HSE06 gives the Si(i)-Sb(Si) associate in diamond cubic silicon (net magnetization 1 μB (q = +2), 0 μB (q = +1)) (remark: it has rearranged away from the named sites; the pair isn't bound at some charges) a configuration-coordinate difference ΔQ between the q = +2 and q = +1 equilibrium geometries of 2.26 amu^½ Å and a maximum displacement of any atom between the q = +2 and q = +1 geometries of 0.33 Å.
DD-r2SCAN predicts that Ga on Zn's site next to Zn on Ga's site in InGaZnO4 (space group P2/m) (with its cations ordered, net spin 1 μB at charge +1 and 0 μB at charge 0, in a metastable form at charge 0) has a configuration-coordinate difference ΔQ between the q = +1 and q = 0 equilibrium geometries of 3.06 amu^½ Å and a maximum displacement of any atom between the q = +1 and q = 0 geometries of 0.17 Å.
DD-r2SCAN gives the V(N)-O(N) associate in β-silicon nitride (N sites with 3 Si ligands, mean bond length 1.73 Å, and 3 Si ligands, mean bond length 1.74 Å, net spin moment 0 μB when the charge is 0 and 1 μB when it is -1, metastable geometry at charge -1) a configuration-coordinate difference ΔQ between the q = 0 and q = -1 equilibrium geometries of 1.92 amu^½ Å and a maximum displacement of any atom between the q = 0 and q = -1 geometries of 0.20 Å.
HSE06 gives Sc on Hf's site in HfZrO4 (space group Pc) (net spin 1 μB at charge 0 and 0 μB at charge -1) (remark: the same atoms are lower as another defect) a configuration-coordinate difference ΔQ between the q = 0 and q = -1 equilibrium geometries of 2.73 amu^½ Å and a maximum displacement of any atom between the q = 0 and q = -1 geometries of 0.16 Å.